Calculated properties

We ran HISS on the (110) facet of BaGeP2 (space group I-42d) (20.3 Å thin film) (remark: doubtful: it includes the strain energy of another functional's geometry) and found that its γ_surf is 0.50 J m-2.

When the (100) facet of Zr2TiSi2 (zirconium titanium silicide) (space group P4/mbm) (3.4 Å thin film) is calculated with PET-OMAD-S (machine-learned potential), the γ_surf is 2.47 J m-2.

When the (001) facet of AuSn intermetallic (space group Pnma) (8.3 Å thin film) is calculated with DFT (PBEsol), the γ_surf is 0.64 J m-2.

We ran HSE06 hybrid DFT on the (010) facet of Y6ZnSe5 (yttrium zinc selenide) (space group C2/m) (18.2 Å thin film) (remark: doubtful: it includes the strain energy of another functional's geometry) and found that its γ_surf is 0.87 J m-2.

We ran GAM on the (11-20) facet of CoPt3Ni3 intermetallic (space group R3m) (5.3 Å thin film) (remark: doubtful: it includes the strain energy of another functional's geometry) and found that its γ_surf is 1.88 J m-2.

When the (010) facet of Hf2NiGe2 (hafnium nickel germanide) (space group C2/m) (5.9 Å thin film) is calculated with BLYP (remark: doubtful: it includes the strain energy of another functional's geometry), the γ_surf is 1.42 J m-2.

We ran DFT (PBEsol) on the (110) facet of Tl2ReCl2Br4 (space group C2/m) (23.0 Å thin film) (remark: not the ground state) and found that its γ_surf is 0.04 J m-2.

When the (110) facet of Cs2GeBr6 (space group Fm-3m) (15.1 Å thin film) is calculated with vdW-DF3-opt1 (remark: doubtful: it includes the strain energy of another functional's geometry), the γ_surf is 0.18 J m-2.

We ran PET-OMat-S (machine-learned potential) on the (0001) facet of Fe3Ni intermetallic (space group R-3m) (4.8 Å thin film) and found that its γ_surf is 2.50 J m-2.

We ran DFT (PBEsol) on the (100) facet of ordered Mg0.4Zn0.6S0.8Se0.2 (space group Imm2) (7.8 Å thin film) and found that its γ_surf is 0.50 J m-2.

When the (100) facet of Sc2Ag3Ga2 intermetallic (space group Cmmm) (10.3 Å thin film) is calculated with DFT (PBEsol), the γ_surf is 1.26 J m-2.

We ran MACE-MPA-0 (machine-learned potential) on the (110) facet of Y2NiN2 (yttrium nickel nitride) (space group I4/mmm) (9.7 Å thin film) and found that its γ_surf is 1.02 J m-2.

When the (101) facet of RhNi4Al5 intermetallic (space group P4/mmm) (8.5 Å thin film) is calculated with HSE03 (remark: doubtful: it includes the strain energy of another functional's geometry), the γ_surf is 2.36 J m-2.

We ran PET-MAD-S 1.6 (machine-learned potential) on the (110) facet of Pd3CuIn2 intermetallic (space group P4/mmm) (4.6 Å thin film) and found that its γ_surf is 1.02 J m-2.

When the (110) facet of VPt3Zn2 intermetallic (space group P4/mmm) (7.8 Å thin film) is calculated with HSE06 hybrid DFT (remark: doubtful: it includes the strain energy of another functional's geometry), the γ_surf is 2.04 J m-2.

We ran DFT-LDA on the (001) facet of AuSn3Sb (gold tin antimonide) (space group P2_1/c) (17.8 Å thin film) (remark: doubtful: it includes the strain energy of another functional's geometry) and found that its γ_surf is 0.42 J m-2.

When the (100) facet of SrCu2SiS4 (space group I-42m) (12.3 Å thin film) is calculated with DFT (PBEsol), the γ_surf is 0.40 J m-2.

We ran MACE-MPA-0 (machine-learned potential) on the (100) surface of V8Mo (space group I4/mmm) (13.4 Å film) and found that its γ_surf is 2.84 J m-2.

We ran r2SCAN+SOC on the (0001) facet of Ba3SrPt3 intermetallic (space group R-3) (12.0 Å thin film) and found that its γ_surf is 0.41 J m-2.

When the (100) facet of Y4N3 (yttrium nitride) (space group I4/mmm) (12.2 Å thin film) is calculated with r2SCAN meta-GGA, the γ_surf is 1.03 J m-2.

When the (100) facet of strontium orthovanadate (Sr3V2O8) (space group C2) (4.4 Å thin film) is calculated with BLYP (remark: doubtful: it includes the strain energy of another functional's geometry), the γ_surf is 0.74 J m-2.

We ran r2SCAN meta-GGA on the (010) facet of gallium (Ga) (space group Cmcm) (4.0 Å thin film) and found that its γ_surf is 0.78 J m-2. In experiments on Ga (Cmce), the mean surface energy is 0.77 J/m² (293 K).

When the (010) facet of ZrSb (zirconium antimonide) (space group Cmcm) (15.6 Å thin film) is calculated with r2SCAN meta-GGA, the γ_surf is 0.92 J m-2.

When the (110) surface of Sr2Ca2Mg (space group I4/mmm) (11.7 Å film) is calculated with r2SCAN+SOC, the γ_surf is 0.46 J m-2.

We ran HSE06 hybrid DFT on the (100) surface of Ti2Bi (space group I4/mmm) (8.1 Å film) (remark: doubtful: it includes the strain energy of another functional's geometry) and found that its γ_surf is 1.37 J m-2.

We ran DFT (PBEsol) on the (001) facet of Hf6CuZn5 intermetallic (space group Immm) (13.8 Å thin film) and found that its γ_surf is 1.95 J m-2.

When the (100) facet of Pd2In3 intermetallic (space group P4/mbm) (3.6 Å thin film) is calculated with r2SCAN meta-GGA, the γ_surf is 0.97 J m-2.

We ran HSE06 hybrid DFT on the (110) facet of TiAgAl2 intermetallic (space group P4mm) (8.4 Å thin film) (remark: doubtful: it includes the strain energy of another functional's geometry) and found that its γ_surf is 1.30 J m-2.

When the (10-10) facet of LaNi2Ga intermetallic (space group P6_3/mmc) (10.8 Å thin film) is calculated with r2SCAN+rVV10 (remark: doubtful: it includes the strain energy of another functional's geometry), the γ_surf is 1.89 J m-2.

When the (010) facet of RbK2SnSb3 (rubidium potassium tin antimonide) (space group Cm) (8.6 Å thin film) is calculated with DFT (PBEsol), the γ_surf is 0.37 J m-2.

When the (001) surface of Fe6Pt5Ni (space group Immm) (16.9 Å film) is calculated with PET-OMat-S (machine-learned potential), the γ_surf is 2.12 J m-2.

We ran r2SCAN+SOC on the (001) facet of ZrIr2Si (zirconium iridium silicide) (space group Cmcm) (13.8 Å thin film) and found that its γ_surf is 2.94 J m-2.